Simulation summary

According to PBE, As2Fe2Na (I4/mmm) has a volume of 17.9 Å3/atom.